{"formula": "hafnium tin sulfide (HfSn₂S₆)", "sg": "#12", "xc": "rev-vdW-DF2", "calculated energy gap [eV]": 0.5}
{"formula": "Pb7Bi4Se13", "sg": "P-1", "experimental value": "Pb7Bi4Se13 (monoclinic, C2/m): band gap 0.29 eV", "xc": "hybrid DFT (HSE06)", "calculated widest gap in the density of states around EF [eV]": 1.027, "calculated energy separation between the highest filled and lowest empty states [eV]": 1.027}
{"formula": "chromium titanium hafnium nitride (CrTiHfN₃)", "sg": "#156", "case": "neutral Hf vacancy, 24-atom supercell", "xc": "DFT (PBEsol)", "remark": "not the ground state; doubtful", "total spin moment per cell [μ_B]": 8.275}
{"formula": "ScNbP", "sg": "Pnma", "case": "(001) surface, 12.3 Å film", "xc": "DFT (r2SCAN)", "density of states within about 0.2 eV of the Fermi energy [states/eV per atom]": 0.530}
{"formula": "magnesium silver aluminum selenide (Mg₂AgAlSe₄)", "sg": "#121", "xc": "MACE-MPA-0 (machine-learned potential)", "GH [GPa]": 17.05, "aggregate Young's modulus Y (VRH) [GPa]": 45.77, "elastic stiffness c11 [GPa]": 64.07, "elastic stiffness c12 [GPa]": 41.12, "elastic stiffness c13 [GPa]": 40.85, "elastic stiffness c33 [GPa]": 61.05}
{"formula": "intermetallic PtNi₅Sn₂", "sg": "#139", "case": "Ge incorporated on the Sn sublattice, sublattice concentration 1/8", "xc": "hybrid DFT (HSE06)", "remark": "doubtful: it includes the strain energy of another functional's geometry", "substitution energy [eV]": 0.0}
{"formula": "In3Al2PAs4", "sg": "Imm2", "case": "Sn substituting for As (site 4 of 4), 1 in 20", "xc": "HSE12", "remark": "doubtful", "total spin moment per cell [μ_B]": 1}
{"formula": "zinc aluminum tin oxide (ZnAl₂SnO₆)", "sg": "#146", "xc": "DSH", "calculated widest gap in the density of states around EF [eV]": 6.060, "calculated energy separation between the highest filled and lowest empty states [eV]": 6.060}
{"formula": "intermetallic MnFe₂Pd₄Ni₅", "sg": "#123", "case": "Zn incorporated on the Mn sublattice, sublattice concentration 1/4", "xc": "DFT (r2SCAN)", "density of states within about 0.4 eV of the Fermi energy [states/eV per atom]": 0.611, "electron spin polarization in an energy window around EF [%]": -49.63, "total spin moment per cell [μ_B]": 55.42, "maximum local spin moment [μ_B]": 3.651}
{"formula": "ordered Ag₂CdGeSe₀.₅S₀.₅Te₃", "sg": "#6", "xc": "HSE12", "remark": "doubtful: it includes the strain energy of another functional's geometry", "mixing energy relative to Ag₂CdGeSeTe₃ and Ag₂CdGeSTe₃ in the Ama2 structure [meV atom⁻¹]": -0.363}
{"formula": "ordered Hf₀.₅Zr₁.₅SnN", "sg": "#156", "case": "Ti incorporated on the Zr sublattice (site 1 of 3), sublattice concentration 1/12", "xc": "MS0", "remark": "doubtful", "density of states within about 0.4 eV of the Fermi energy [states/eV per atom]": 0.469}
{"formula": "HfSnS₂Te₂", "sg": "#74", "case": "As incorporated on the Te sublattice, sublattice concentration 1/8", "xc": "DFT (PBEsol)", "lattice parameter along the a axis [Å]": 7.647, "b-axis lattice constant [Å]": 7.610, "c [Å]": 10.75, "avg. dopant–NN distance (3 neighbors) [Å]": 2.675, "change in average atomic volume [%]": -2.248}
{"formula": "Ba₂H₂BrCl₃", "sg": "#6", "xc": "DFT (PBEsol)", "compression modulus [GPa]": 32}
{"formula": "Ca2RuH6", "sg": "Fm-3m", "case": "(111) surface, 8.2 Å film", "xc": "HSE12s", "ionization energy [eV]": 4.9}
{"formula": "Nb₃Sb₂Te₅", "sg": "#217", "case": "S incorporated on the Te sublattice (4-fold site), sublattice concentration 1/20", "xc": "PET-OMAD-S (machine-learned potential)", "substitution energy [eV]": -0.1}
{"formula": "B₅PAs₂Sb₂ (010)", "sg": "#44", "case": "t_film = 3.5 Å", "xc": "DFT (r2SCAN)", "surface energy γ [J/m^2]": 1.0}
{"formula": "SrV3O7", "sg": "Pmmn", "case": "P substituting for O (2-fold site), 1 in 28", "xc": "hybrid DFT (HSE06)", "calculated widest gap in the density of states around EF [eV]": 2.822, "calculated energy separation between the highest filled and lowest empty states [eV]": 2.822, "total spin moment per cell [μ_B]": 11, "maximum local spin moment [μ_B]": 0.775}
{"formula": "GeSiCSn", "sg": "#26", "case": "Sb incorporated on the Sn sublattice, sublattice concentration 1/8", "xc": "hybrid DFT (HSE06)", "density of states within about 0.4 eV of the Fermi energy [states/eV per atom]": 0.098}
{"formula": "intermetallic MnNi₃ (0001)", "sg": "#194", "case": "t_film = 8.1 Å", "xc": "rev-vdW-DF2", "vacuum work function [eV]": 5.0}
{"formula": "CeO", "sg": "Fm-3m", "xc": "SevenNet-l3i5 (machine-learned potential)", "V/N [Å^3/atom]": 15}
{"formula": "ordered Ga₀.₅Al₀.₅Se₀.₅S₀.₅", "sg": "#164", "xc": "DFT-LDA", "remark": "doubtful: it includes the strain energy of another functional's geometry", "E_form [eV/atom]": -0.7}
{"formula": "VWAsP", "sg": "Pmn21", "case": "(010) surface, 11.4 Å film", "xc": "DFT (r2SCAN)", "mean nearest-neighbour distance [Å]": 2.436, "vertical distance between the film's topmost and bottommost nuclei [Å]": 10.58, "minimum nearest-neighbour distance [Å]": 2.356}
{"formula": "Na₂CdGeO₄ (100)", "sg": "#82", "case": "t_film = 7.7 Å", "xc": "DFT (PBEsol)", "surface energy γ [J/m^2]": 0.9}
{"formula": "MoSSe", "sg": "#160", "case": "isolated sheet, 2 layers thick", "xc": "r2SCAN+D3(BJ)", "remark": "doubtful", "conduction band minimum below the vacuum level [eV]": 3.8}